DFT results

## Si, potassium interstitial defect, net charge +1 e
DFT (r2SCAN) results
d(K–Si) for the 4 closest Si atoms: 2.58 angstrom
longitudinal force constant ΦL(K–Si) for the 4 Si atoms nearest to K: 6.3 eV/Å²
potassium–silicon separation for the 5th to 10th closest neighbouring silicon atoms: 2.84 angstrom
bond-stretching force constant k between K and its 5th through 10th closest Si atoms: 3.5 eV/Å²